Calculated properties

Measurements on WO3 (P21/c) find a band gap of 2.6 eV (n-type). r2SCAN+rVV10 predicts that a Ga dopant on a W site (Ga_W) in ReO3-type WO3 (on 1 of 8 sublattice sites) (remark: doubtful) has a calculated maximum bandgap in the neighbourhood of the Fermi energy of 0.417 eV.
DFT (r2SCAN) gives a Rh dopant on a Cu site (Rh_Cu) (site 2 of 2) in kesterite-type Cu2ZnGeTe4 (on 1 of 8 sublattice sites) a calculated energy of the lowest unoccupied state relative to the highest occupied state of 0.000 eV.
DFT (PBEsol) predicts that a (11-20) film of GdPtP (approximately 10 Å thick) has a work function Φ of 4.01 eV.
PET-OMAD-S (machine-learned potential) gives the (110) surface of Ta3VW4 (P4/mmm) (11.2 Å film) a surface energy σ of 3.05 J/m2.
DFT (PBEsol) predicts that triclinic Fe6PdPt3Ni4 (P1) has a density of states N(E) averaged over approximately EF ± 0.4 eV of 1.036 states/eV per atom, a spin polarisation in the vicinity of the Fermi level of -38.80 %, a largest local spin magnetic moment μ_spin of 2.813 μB and a ΔE_mix vs. C2/m Fe3Pt2Ni2 and C2/m Fe3Pd2Ni2 of -1.699 meV/atom.
DFT (PBEsol) gives the (11-20) surface of CsCdBiBr6 (P312) (14.5 Å film) a surface energy σ of 0.13 J/m2.
DFT (PBEsol) gives tetragonal Pd2AuGa2 (P4/mbm) (remark: without LO-TO splitting) a maximum zone-center phonon frequency (no LO-TO splitting) of 245 cm^-1.
r2SCAN+rVV10 gives rhombohedral MgSc2MnO6 (R-3) a directional harmonic mean hole mass ⟨1/mh*⟩⁻¹ of 2.383 m0 and a largest local spin magnetic moment μ_spin of 2.622 μB.